Within PBE+D3(BJ), TiMoSe4 in P-6m2 is found to have a density of 6.268 g/cm³, a mean distance to the nearest neighbour of 2.540 Å, a lattice constant a of 3.356 Å, a lattice constant c of 12.49 Å and a mean distance from the Ti site to its 6 nearest neighbours of 2.537 Å.
InNaF<sub>4</sub> in R-3m, rhombohedral was studied in PBEsol, where its formation energy equals -2.61 eV per atom.
MgCaS<sub>2</sub> in R-3m, rhombohedral was studied in PBEsol, where its volume equals 19.8 Å³ per atom.
ordered Ga<sub>0.8</sub>In<sub>0.2</sub>N in R-3m, rhombohedral was studied in GFN1-xTB (tight binding), where its volume equals 11.7 Å³ per atom.